Computed values

PBE gives WMo3Se8 (Pmm2, #25) an orientationally averaged effective hole mass (harmonic average) of 0.857 mₑ.
GLLB-SC predicts that SiGe5N8 (Pm, #6) (strained +0.75% in shear between [010] and [001]) (remark: doubtful) has an orientationally averaged effective hole mass (harmonic average) of 8.862 mₑ.
PBE predicts that ZrTiI8 (P2, #3) has an orientationally averaged effective hole mass (harmonic average) of 0.582 mₑ.
PBE gives TiWO5 (I4mm, #107) (remark: doubtful) an orientationally averaged effective hole mass (harmonic average) of 1.433 mₑ.
PBEsol predicts that Na3Li3CdBr8 (C2/m, #12) (remark: doubtful) has an orientationally averaged effective hole mass (harmonic average) of 1.465 mₑ.
PBE predicts that Na2KS3 (Amm2, #38) (ε_[100] = +0.75%, uniaxial) has an orientationally averaged effective hole mass (harmonic average) of 1.438 mₑ, an E(ε) − E(0) of 0.088 meV atom⁻¹ and a uniaxial tensile stress (negative in compression) of 0.252 GPa.
PBE predicts that Li3AsO4 (lithium orthoarsenate) (I4/mmm, #139) has an orientationally averaged effective hole mass (harmonic average) of 1.528 mₑ.
BLYP+U gives Sr2HfTiO6 (Amm2) (+1.5% biaxial strain in the (001) plane) (remark: doubtful) an orientationally averaged effective hole mass (harmonic average) of 1.581 mₑ.
PBE predicts that NaCl-type strontium monosulfide has an orientationally averaged effective hole mass (harmonic average) of 0.547 mₑ.
r2SCAN gives YYbAl2O6 (P-3m1, #164) (strained +1.2% in shear between [1-100] and [0001]) (remark: 4f levels left out) an orientationally averaged effective hole mass (harmonic average) of 1.162 mₑ.
PBE+SOC predicts that a sheet of SiS2 has an orientationally averaged effective hole mass (harmonic average) of 0.616 mₑ.
PBE gives HfPtSi (F-43m) an orientationally averaged effective hole mass (harmonic average) of 0.419 mₑ, a G_H of 64.70 GPa, a polycrystalline Young's modulus (Hill) of 171.2 GPa, a second-order elastic constant C11 of 224.1 GPa and a second-order elastic constant C12 of 129.9 GPa.